First-principles data

At the hybrid DFT (HSE06) level, the (110) surface of CaIr2Sn2 in P4/nmm (6.5 Å thick film) (remark: doubtful: it includes the strain energy of another functional's geometry) shows a surface energy of 1.17 J/m².
According to PBEsol+D3(BJ), neutral antisite Li on the In sublattice in lithium thioindate in Pna2_1 (32-atom simulation cell) (remark: doubtful: the moment doesn't fit the electron count, so bands are partly filled on this k-mesh) has a net spin moment of the cell of 1.878 μB and a largest spin moment on one atom of 0.239 μB.